Computed values

Compound  System  Theory  Remark  Result
bare (001) surface of monoclinic HfO2  C atom (bonded to 2 H and C, and to Hf of the surface) of intact adsorbed C2H4, coverage 0.95 per nm²  PBEsol ΔSCF on r2SCAN+rVV10 geometries  its lab check passed, but had no case like this; the surface is metastable, as it has a lower form; a bond of the surface opens  core-level C 1s binding energy (from the vacuum level of the adsorbate-free surface, calibrated to one measured line) 288.82 eV
hydroxylated α-Al2O3(0001) slab carrying 15.3 bridging OH groups per square nanometer of surface  C atom (in C10H14IrO4; bonded to H and 2 C; C-C 1.40 to 1.42 Å) of the adsorbed product of the step O-H* + Ir(acac)3 → O-Ir(acac)2* + Hacac, coverage 0.73 per nm²  r2SCAN ΔSCF on r2SCAN+rVV10 geometries  its lab check passed, but had no case like this; the product may have lower forms  core-level C 1s binding energy (from the vacuum level of the adsorbate-free surface, calibrated to one measured line) 287.61 eV
NH2/NH-terminated β-Si3N4(0001) with 6.0 NH2 nm⁻² and 6.0 NH nm⁻²  C atom (in a molecule with no bond to the surface; bonded to O and 3 C; C-O 1.42 Å, C-C 1.53 Å) of intact adsorbed Hf(OtBu)4, coverage 0.67 per nm²  HSE06 ΔSCF on r2SCAN+rVV10 geometries  its lab check passed, but had no case like this  core-level C 1s binding energy (from the vacuum level of the adsorbate-free surface, calibrated to one measured line) 291.77 eV
clean Ir(111) surface  C atom (bonded to O and Co; one of 2 alike) of intact adsorbed dicobalt hexacarbonyl tert-butylacetylene, coverage 0.63 per nm²  PBEsol ΔSCF on r2SCAN+rVV10 geometries  its lab check passed, but had no case like this; partly dissociated, with a bond stretched by over 18%; at best metastable, as a reacted form is lower  core-level C 1s binding energy (from the Fermi level, calibrated to one measured line) 285.80 eV
hydroxyl-terminated wurtzite ZnO(0001) with bridging OH at a surface density of 5.6 nm⁻²  C atom (in C2H5; bonded to 3 H and C) of reacted AlEt3 (split into C4H10Al (on O) and C2H5 (on Zn)), coverage 0.92 per nm²  r2SCAN ΔSCF on r2SCAN+rVV10 geometries  its lab check passed, but had no case like this; the slab has an unscreened polarization field; the slab's own field lowers the top's lines by roughly 0.2 eV against the substrate's; other products may be lower  core-level C 1s binding energy (from the vacuum level of the adsorbate-free surface, calibrated to one measured line) 287.62 eV
germanium (100) surface (2×1) whose dimers each carry one hydrogen atom and one OH group, with all the groups on the same side of the row  C atom (in C2H5; bonded to 3 H and C) of reacted ZnEt2 (split into C2H6OZn (with OH from the slab, on O) and C2H5 (on Ge)), coverage 0.78 per nm²  HSE06 ΔSCF on r2SCAN+rVV10 geometries  its lab check passed, but had no case like this; other products may be lower  core-level C 1s binding energy (from the vacuum level of the adsorbate-free surface, calibrated to one measured line) 289.21 eV
pristine rutile SnO2(110)  C atom (in C5H7O2; bonded to H and 2 C) of reacted acetylacetone (enol) (split into C5H7O2 (on Sn) and H (on O)), coverage 0.78 per nm²  HSE06 ΔSCF on r2SCAN+rVV10 geometries  its lab check passed, but had no case like this; other products may be lower  core-level C 1s binding energy (from the vacuum level of the adsorbate-free surface, calibrated to one measured line) 290.27 eV
bare Ta(110)  C atom (in C2H5Ga; bonded to 3 H and C) of reacted GaEt3 (split into C2H5Ga (on Ta), C2H5 (on Ta), C2H4 (on Ta) and H (on Ta)), coverage 0.81 per nm²  r2SCAN ΔSCF on r2SCAN+rVV10 geometries  its lab check passed, but had no case like this; other products may be lower; the hole is probably overscreened in this small cell; a charge-transfer final state, so the main line may lie higher  core-level C 1s binding energy (from the Fermi level, calibrated to one measured line) 284.87 eV
α-cristobalite SiO2(101) with 4.9 single silanols per nm²  C atom (in a molecule with no bond to the surface; bonded to 3 H and C; C-C 1.51 Å; one of 3 alike) of intact adsorbed Zr(NEtMe)4, coverage 0.61 per nm²  r2SCAN ΔSCF on r2SCAN+rVV10 geometries  its lab check passed, but had no case like this; at best metastable, as a reacted form is lower  core-level C 1s binding energy (from the vacuum level of the adsorbate-free surface, calibrated to one measured line) 289.90 eV
hydroxylated bixbyite In2O3(111), with 3.4 bridging OH per nm²  C atom (in C2H3O2; bonded to 3 H and C) of the adsorbed product of the step OH* + AcOH → OAc* + H2O, coverage 0.56 per nm²  PBEsol ΔSCF on r2SCAN+rVV10 geometries  the product may have lower forms  core-level C 1s binding energy (from the vacuum level of the adsorbate-free surface, calibrated to one measured line) 289.82 eV
hydroxylated monoclinic ZrO2(-111), with 4.5 bridging OH per nm²  C atom (in C3H9NOZr; bonded to 3 H and N) of the adsorbed product of the step (O)2Zr(NEtMe)2* + H2O → (O)2Zr(NEtMe)(OH)* + HNEtMe (earlier: Zr(NEtMe)4 binds at O-H and loses NEtMe as HNEtMe, then the grafted group loses NEtMe as HNEtMe to another O-H), coverage 0.75 per nm²  PBEsol ΔSCF on r2SCAN+rVV10 geometries  its lab check passed, but had no case like this; the product may have lower forms  core-level C 1s binding energy (from the vacuum level of the adsorbate-free surface, calibrated to one measured line) 290.28 eV
clean Co(0001) surface  C atom (bonded to 3 H and C; 3.8 Å above the adsorbate-free surface's top heavy atom) of intact adsorbed AlEt3, coverage 1.19 per nm²  PBEsol ΔSCF on r2SCAN+rVV10 geometries  its lab check passed, but had no case like this; partly dissociated, with a bond stretched by over 18%; at best metastable, as a reacted form is lower; the hole is probably overscreened in this small cell  core-level C 1s binding energy (from the Fermi level, calibrated to one measured line) 284.41 eV
clean W(110) surface  C atom (in CO; bonded to O, and to 3 W of the surface) of the adsorbed product of the step Ni(CO)4 → Ni(CO)3* + CO*, coverage 0.88 per nm²  RPBE ΔSCF on r2SCAN+rVV10 geometries  its lab check passed, but had no case like this; the product may have lower forms  core-level C 1s binding energy (from the Fermi level, calibrated to one measured line) 284.79 eV
clean Cu(111) surface  C atom (bonded to 3 H and C; 6.6 Å above the adsorbate-free surface's top heavy atom) of intact adsorbed Si(OEt)4, coverage 0.67 per nm²  PBEsol ΔSCF on r2SCAN+rVV10 geometries  its lab check passed, but had no case like this; a charge-transfer final state, so the main line may lie higher  core-level C 1s binding energy (from the Fermi level, calibrated to one measured line) 286.36 eV
hydroxylated anatase TiO2 (001) facet with 4.7 singly coordinated OH groups per nm²  C atom (bonded to 3 H and N; one of 2 alike) of intact adsorbed HNMe2, coverage 0.78 per nm²  r2SCAN ΔSCF on r2SCAN+rVV10 geometries  the real surface's full reconstruction is left out; at best metastable, as a reacted form is lower  core-level C 1s binding energy (from the vacuum level of the adsorbate-free surface, calibrated to one measured line) 291.22 eV
OH-terminated amorphous InGaZnO4 (6.9 OH nm⁻²)  C atom (bonded to 2 H and 2 C) of intact adsorbed (3-dimethylaminopropyl)dimethylindium, coverage 0.86 per nm²  r2SCAN ΔSCF on r2SCAN+rVV10 geometries  its lab check passed, but had no case like this; one small patch, and a learned potential made the glass; the surface is metastable, as it has a lower form; partly dissociated, with a bond stretched by over 18%; a bond of the surface opens  core-level C 1s binding energy (from the vacuum level of the adsorbate-free surface, calibrated to one measured line) 289.53 eV
clean (010) face of orthorhombic NiSi (Pnma, shortest axis b)  C atom (bonded to 3 H and C; 3.8 Å above the adsorbate-free surface's top heavy atom; one of 2 alike) of intact adsorbed SiH2(NEt2)2, coverage 0.44 per nm²  PBEsol ΔSCF on r2SCAN+rVV10 geometries  its lab check passed, but had no case like this; the thin slab distorts; the surface is metastable, as it has a lower form  core-level C 1s binding energy (from the Fermi level, calibrated to one measured line) 284.82 eV
Mo(110) with half a monolayer of O adsorbed at three-fold hollows in a (2×1) pattern  C atom (in C9H24HfN3; bonded to 2 H, N and C; one of 3 alike) of reacted Hf(NEtMe)4 (split into C9H24HfN3 (on Mo and O) and C3H8N (on Mo)), coverage 0.55 per nm²  PBEsol ΔSCF on r2SCAN+rVV10 geometries  its lab check passed, but had no case like this; other products may be lower; the hole is probably overscreened in this small cell; a charge-transfer final state, so the main line may lie higher  core-level C 1s binding energy (from the Fermi level, calibrated to one measured line) 285.94 eV
Pt(111) slab with a p(2×2) array of O adatoms in threefold fcc positions (¼ monolayer)  C atom (in C9H15Pt; bonded to 2 H and C, and to Pt of the surface) of the adsorbed product of the step Pt(MeCp)Me3 → C9H15Pt* + H* (Pt(MeCp)Me3 dissociates at a C-H bond of the ring's methyl), coverage 0.94 per nm²  PBEsol ΔSCF on r2SCAN+rVV10 geometries  its lab check passed, but had no case like this; the program warned about the relaxation's electronic state; the product may have lower forms  core-level C 1s binding energy (from the Fermi level, calibrated to one measured line) 283.66 eV
clean GaAs(110)  C atom (bonded to H, 2 C and Mg; one of 7 alike) of intact adsorbed MgCp2, coverage 0.74 per nm²  r2SCAN ΔSCF on r2SCAN+rVV10 geometries  its lab check passed, but had no case like this; partly dissociated, with a bond stretched by over 18%  core-level C 1s binding energy (from the vacuum level of the adsorbate-free surface, calibrated to one measured line) 289.00 eV